Calculated properties

When the point defect H_i in As7Ba2Br (space group P2_1/m) is calculated with the study of a defect (r2SCAN, against HSE06's band edges), the energy of formation of the defect with the Fermi energy at the gap centre, in the growth limit that favours it is 1.47 eV and the formation energy of interstitial H⁺ with the Fermi level at the valence band maximum is 0.77 eV.
We ran the study of a defect (r2SCAN, against HSE06's band edges) on interstitial H in 2H-SiC (space group P63mc) and found that its energy of formation of the defect with the Fermi energy at the gap centre, in the growth limit that favours it is 3.00 eV.
When the point defect P_S in AgGaK3Mg4S9Se3Y3 (space group P1) is calculated with the study of a defect (r2SCAN, against HSE06's band edges), the energy of formation of the defect with the Fermi energy at the gap centre, in the growth limit that favours it is 2.16 eV.
We ran the study of a defect (r2SCAN, against HSE06's band edges) on the point defect H_i in BeCu2SiTe4 (space group I-42m) and found that its energy of formation of the defect with the Fermi energy at the gap centre, in the growth limit that favours it is 1.58 eV.
We ran the study of a defect (r2SCAN, against HSE06's band edges) on the point defect H_i in Ag3TaTe4 (space group I-42m) and found that its energy of formation of the defect with the Fermi energy at the gap centre, in the growth limit that favours it is 1.47 eV.
When the point defect H_i in zinc aluminum telluride (ZnAl2Te4) (space group Pnma) is calculated with the study of a defect (r2SCAN, against HSE06's band edges), the energy of formation of the defect with the Fermi energy at the gap centre, in the growth limit that favours it is 1.52 eV.
We ran the study of a defect (r2SCAN, against HSE06's band edges) on the point defect N_O in Ag2O11Ta4 (space group C2/c) and found that its energy of formation of the defect with the Fermi energy at the gap centre, in the growth limit that favours it is 3.42 eV.
We ran the study of a defect (r2SCAN, against HSE06's band edges, with one trapped carrier's self-interaction removed) on the point defect F_O in B2HfMgO6 (space group R-3) and found that its energy of formation of the defect with the Fermi energy at the gap centre, in the growth limit that favours it is 0.83 eV.
We ran the study of a defect (r2SCAN+rVV10, against HSE06's band edges) on P on S's site in Ag3Al5S9 (space group Cc) and found that its energy of formation of the defect with the Fermi energy at the gap centre, in the growth limit that favours it is 0.07 eV.
When the point defect P_S in Be2S3Zn (space group Cmc2_1) is calculated with the study of a defect (r2SCAN+rVV10, against HSE06's band edges, with one trapped carrier's self-interaction removed), the energy of formation of the defect with the Fermi energy at the gap centre, in the growth limit that favours it is 0.51 eV.
We ran the study of a defect (r2SCAN+rVV10, against HSE06's band edges, with one trapped carrier's self-interaction removed) on Mg vacancy in Mg5In4Ga2O8(PO4)4 (space group C2/m) and found that its energy of formation of the defect with the Fermi energy at the gap centre, in the growth limit that favours it is 1.29 eV.
When the point defect Sb_Te in ILaTe (space group Pnma) is calculated with the study of a defect (r2SCAN+rVV10, against HSE06's band edges, with one trapped carrier's self-interaction removed), the energy of formation of the defect with the Fermi energy at the gap centre, in the growth limit that favours it is 1.25 eV.
When the point defect H_i in Sb2Te3Zn4 (space group I4_1/amd) is calculated with the study of a defect (r2SCAN+rVV10, against HSE06's band edges), the energy of formation of the defect with the Fermi energy at the gap centre, in the growth limit that favours it is 1.71 eV.
When the point defect As_Se in wurtzite beryllium selenide (space group P6_3mc) is calculated with the study of a defect (r2SCAN+rVV10, against HSE06's band edges, with one trapped carrier's self-interaction removed), the energy of formation of the defect with the Fermi energy at the gap centre, in the growth limit that favours it is 0.06 eV.
When interstitial H in Ca3GeO (space group Pnma) is calculated with the study of a defect (r2SCAN, against HSE06's band edges), the energy of formation of the defect with the Fermi energy at the gap centre, in the growth limit that favours it is 1.25 eV.
We ran the study of a defect (r2SCAN, against HSE06's band edges) on the point defect H_i in magnesium gallate (MgGa2O4) (space group Imma) and found that its energy of formation of the defect with the Fermi energy at the gap centre, in the growth limit that favours it is 0.14 eV.
When interstitial H in Ga27As26N (space group P1) is calculated with the study of a defect (r2SCAN, against HSE06's band edges), the energy of formation of the defect with the Fermi energy at the gap centre, in the growth limit that favours it is 0.85 eV.
We ran the study of a defect (r2SCAN, against HSE06's band edges) on the point defect H_i in calcium pyrotantalate (Ca2Ta2O7) (space group P2_1) and found that its energy of formation of the defect with the Fermi energy at the gap centre, in the growth limit that favours it is 0.02 eV.
We ran the study of a defect (r2SCAN, against HSE06's band edges) on the point defect Te_I in AgCuI2 (space group I-42d) and found that its energy of formation of the defect with the Fermi energy at the gap centre, in the growth limit that favours it is 0.37 eV.
We ran the study of a defect (r2SCAN+rVV10, against HSE06's band edges) on interstitial H in Be4TeSe3 (space group P3m1) and found that its energy of formation of the defect with the Fermi energy at the gap centre, in the growth limit that favours it is 1.27 eV.
We ran the study of a defect (r2SCAN+rVV10, against HSE06's band edges, with one trapped carrier's self-interaction removed) on the point defect Li_Cd in CdCs2Te2 (space group Ibam) and found that its energy of formation of the defect with the Fermi energy at the gap centre, in the growth limit that favours it is -0.05 eV.
We ran the study of a defect (r2SCAN, against HSE06's band edges) on the point defect H_i in Ge2RuS14Sm6 (space group P2_1) and found that its energy of formation of the defect with the Fermi energy at the gap centre, in the growth limit that favours it is 1.53 eV.
When the point defect H_i in C3GeSi2 (space group Cmc2_1) is calculated with the study of a defect (r2SCAN+rVV10, against HSE06's band edges), the energy of formation of the defect with the Fermi energy at the gap centre, in the growth limit that favours it is 3.07 eV.
When the point defect H_i in Al2InSb3 (space group P6_3mc) is calculated with the study of a defect (r2SCAN+rVV10, against HSE06's band edges), the energy of formation of the defect with the Fermi energy at the gap centre, in the growth limit that favours it is 1.36 eV.
We ran the study of a defect (r2SCAN, against HSE06's band edges) on N on O's site in CaPbAlNbO6 (space group R3) and found that its energy of formation of the defect with the Fermi energy at the gap centre, in the growth limit that favours it is 2.58 eV.
When the point defect F_i in tantalum pentoxide (Ta2O5) (space group Pmmn) is calculated with the study of a defect (r2SCAN, against HSE06's band edges, with one trapped carrier's self-interaction removed), the energy of formation of the defect with the Fermi energy at the gap centre, in the growth limit that favours it is 0.49 eV and the F_i formation energy (E_F at midgap, elemental F reference) is -2.53 eV.
When the point defect Ga_Si in Al6As16Be5Si5 (space group P-4) is calculated with the study of a defect (r2SCAN, against HSE06's band edges), the energy of formation of the defect with the Fermi energy at the gap centre, in the growth limit that favours it is -0.98 eV.
We ran the study of a defect (r2SCAN, against HSE06's band edges) on the point defect Ni_Cu in BeCuLiS4Sn (space group I-4) and found that its energy of formation of the defect with the Fermi energy at the gap centre, in the growth limit that favours it is 0.63 eV.
When the point defect Cd_La in La4Mg3O18W3 (space group C2) is calculated with the study of a defect (r2SCAN, against HSE06's band edges), the energy of formation of the defect with the Fermi energy at the gap centre, in the growth limit that favours it is 0.75 eV.
When the point defect Cl_i in Al2BeN4Si (space group Pc) is calculated with the study of a defect (r2SCAN, against HSE06's band edges), the energy of formation of the defect with the Fermi energy at the gap centre, in the growth limit that favours it is 9.02 eV and the Cl_i formation energy (E_F at midgap, elemental Cl reference) is 7.39 eV.
When the point defect H_i in ordered In0.2Ga0.8As (space group P2_1) is calculated with the study of a defect (r2SCAN+rVV10, against HSE06's band edges), the energy of formation of the defect with the Fermi energy at the gap centre, in the growth limit that favours it is 2.11 eV.
We ran the study of a defect (r2SCAN+rVV10, against HSE06's band edges) on Ag on Mg's site in MgCdSi2P4 (space group Pc) and found that its energy of formation of the defect with the Fermi energy at the gap centre, in the growth limit that favours it is 0.32 eV.